Simulation summary

When the (102) surface of CaCu2Ge2 (I4/mmm) is calculated with r²SCAN, the work function φ is 3.59 eV. When C(i) in copper zinc aluminum selenide (CuZn2AlSe4) (I-42m, #121) is calculated with the study of a defect (r²SCAN, against HSE06's band edges), the ΔEf of the defect at midgap under optimal growth conditions for its formation is 4.89 eV and the midgap interstitial formation energy E_form relative to the elemental phase is 4.89 eV. When copper mercury indium sulfide (CuHg2InS4) (Pmn2_1, #31) is calculated with the study of doping limits (r²SCAN, against HSE06's band edges), the n-type doping limit (E_CBM − EF) is -0.232 eV and the p-type doping limit relative to the valence band maximum is 0.44 eV. When M'-TbTaO4 is calculated with HSE, the ρ_calc is 9.04 g/cc and the formation energy ΔEcp relative to the most competing phases is -64 meV atom⁻¹. We ran r²SCAN on a (221)-oriented surface of hafnium molybdenum silicide (Hf2MoSi2) (P4/mbm, #127) and found that its surface formation energy is 2.37 J m⁻². When a (111)-oriented surface of lead zirconium oxide (PbZr15O32) (P1, #1) is calculated with r²SCAN, the surface formation energy is 1.16 J m⁻². We ran r²SCAN on a (102)-oriented surface of Cu3AsS4 (I-42m, #121) and found that its work function φ is 5.54 eV. When copper niobium sulfide (CuNb2S4) (P3m1, #156) is calculated with r²SCAN+rVV10, the V/N is 17.8 Å3/atom.